First-principles data

hydroxylated (1̄11) surface of monoclinic HfO₂ (2.3 terminal OH/nm², 2.3 bridging OH/nm², 2.3 H₂O/nm²), surface O atom (bonded to H and Hf, and to Zr of the adsorbate; 0.1 Å below the adsorbate-free surface's top heavy atom) beside the adsorbed product of the step O-H* + Zr(NMe2)4 → O-Zr(NMe2)3* + HNMe2, adsorbate coverage of 0.76 per nm² by r2SCAN+rVV10 (remark: the product may have lower forms) => bond length O-H 0.96 Å, bond length O-Hf 2.16 Å, bond length O-Zr (to the adsorbate) 2.10 Å
(101) facet of SiO₂ in the α-cristobalite phase capped with 4.9 OCH₃ per nm², O atom (in HO2; bonded to H and O; donating an H bond to O) of reacted O2 (turned into HO2 (with H from the slab, on C)), adsorbate coverage of 0.61 per nm² by r2SCAN+rVV10 (remark: other products may be lower) => bond length O-H 0.97 Å, bond length O-O 1.46 Å, hydrogen-bond length from H to its acceptor (donated to O) 1.98 Å, height above the adsorbate-free surface's top heavy atom 0.2 Å